Computed values

Formula; System; Method; Remark; q_Bader(Li) [e]; Total spin magnetic moment [μ_B]
extra Li atom in borophosphosilicate glass at a 3:2:14 ratio of B to P to Si; charge +1, mean over cells' lowest sites; DFT-r2SCAN; the glass is a bond-switching model; 0.93; 0